When TeO2 (P41212) is measured, the static permittivity is 23.4 (single crystal, 298 K). r²SCAN+D3 predicts that alpha-TeO2 in P41212 has a static εr of 21.6.

In the lab, RbCl (Fm-3m) shows a static permittivity of 5 (NaCl type). DFT (PBEsol) gives rock-salt rubidium chloride in Fm3̄m a static εr of 5.4.